Computed values

hybrid DFT (HSE06) run on RuPtNi2Al2(110) surface in #99, 7.9-Å-thick slab finished: density of states within about 0.2 eV of the Fermi energy = 0.435 states/eV per atom
DFT (PBEsol) run on MnCo2Al, film with its surfaces parallel to the (110) planes, roughly 10 angstroms thick finished: a = 3.977 Å, b-axis length = 5.625 Å, mean nearest-neighbor separation = 2.400 Å, thickness excluding van der Waals radii = 8.137 Å
RS-DDH run on Nb2MoO8 in #1, Zr substitutional on Nb (ZrNb) (site 2 of 2), sublattice concentration 1/6 finished: theoretical largest energy gap near the Fermi level = 2.683 eV, theoretical occupied-unoccupied gap = 0.000 eV
DFT-LDA run on YIrSi(010) surface in #62, 4.2-Å-thick slab finished: density of states within about 0.2 eV of the Fermi energy = 0.775 states/eV per atom
GW (G₀W₀@HSE06) run on Ba6Ni5O15 in #155, neutral Ba vacancy defect (VBa) (8-fold site), 26-atom supercell finished: theoretical largest energy gap near the Fermi level = 2.402 eV, theoretical occupied-unoccupied gap = 2.402 eV
hybrid DFT (HSE06) run on Ca2Cu2Ga in Immm finished: density of states within about 0.2 eV of the Fermi energy = 0.348 states/eV per atom
GAM run on MoIrAl(100) surface in #74, 13.7-Å-thick slab finished: γ_surf = 2.26 J/m2
DFT (r2SCAN) run on rock-salt InN in Fm-3m, Zn substituting for In, 1 in 16 finished: substitutional energy = 1.29 eV
optB88-vdW run on Zr4NiGa(100) surface in #97, 13.3-Å-thick slab finished: workfunction = 2.83 eV
DFT (r2SCAN) run on La6GaSn2, (10-10) film, about 7 Å thick (on the ordered crystal's own axes) finished: workfunction = 2.64 eV
TM run on MnCu2Al Heusler alloy in #225 finished: magnetic moment = 0.89 μB/atom [experimental value: saturation moment per atom 1 μB (Heusler)]
PBEsol+DMFT run on Cr4GeC2As in #187, Si substitutional on C (SiC), sublattice concentration 1/8 finished: largest local d moment surviving at long times in the paramagnet = 0.795 μB, largest unscreened (instantaneous) d-shell local moment = 2.102 μB
rVV10+U run on PrCuSb2(100) surface in #129, 4.3-Å-thick slab finished: magnetic moment = 0.53 μB/atom
WC run on Pd3AgTe(010) surface in #11, 9.4-Å-thick slab finished: theoretical bandgap = 0.00 eV
DFT (PBEsol) run on LaCo2As2(101) surface in #139, 11.2-Å-thick slab finished: mean nearest-neighbor separation = 2.415 Å, z_max − z_min of the slab's atomic positions = 10.30 Å, shortest interatomic distance = 2.211 Å
HSE12 run on InSn in P-6m2, (11-20) surface, 9.7 Å film (remark: doubtful: it includes the strain energy of another functional's geometry) finished: γ_surf = 0.41 J/m2